First-principles data

crystal, case, theory, remark, "energy of adsorption, negative when adsorption is favorable [eV]"
Al(NMe2)3 adsorbed on α-cristobalite SiO2(101) with 4.9 single silanols per nm², "adsorbed as the whole molecule, 0.61 per square nanometre", ωB97M-V//r2SCAN+rVV10, "the same calculation in r2SCAN+rVV10 missed its lab check; counts from the monomer, though the vapour can be largely dimers; at best metastable, as a reacted form is lower in r2SCAN+rVV10", -1.48